{"formula": "InAu₃Sb₂", "sg": "P6̄2m", "xc": "r²SCAN+rVV10", "integrated solar absorptance A_sol of an optically flat surface [%]": 25, "plasmonic quality factor −ε_1/ε_2 at 633 nm": 0.56, "reflectance at 633 nm [%]": 69, "visible light transmittance of a film 10 nm thick [%]": 18, "reflectivity difference ΔR between polarisations at λ = 633 nm [points]": 6, "imaginary part of the interband dielectric function averaged over 800–2500 nm": 69.5}